Computed values

r2SCAN run on orthorhombic HfSnZr2O6S2 in Fmm2 finished: calculated smallest direct gap = 2.590 eV
PBEsol run on orthorhombic Hf2TiN3 in Immm, +1.5% (010) biaxial strain finished: distance from Ti to its farthest first-shell neighbor = 2.239 Å, (010) out-of-plane strain = -0.614 %
r2SCAN run on hexagonal NiCu in P-6m2 (remark: doubtful: it includes the strain energy of another functional's geometry) finished: E − E(P4/mmm) = -25.91 meV/atom
PBE+rVV10L run on rhombohedral Pb2SnTiO6 in R3m finished: calculated electronic band gap = 2.48 eV